F2 adsorption on clean P4_2/mnm SnO2(110), coverage 0.78 per nm², reacted: split into 2 × F (on Sn), 1 F-F bond opened
functional: r2SCAN+rVV10
net Bader charge on the adsorbate's original atoms: -1.47 e
vacuum level shift on adsorption: 0.32 eV